First-principles data

r2SCAN gives HfZn3O5 (Pc, No. 7) a theoretical least direct gap of 1.52 eV.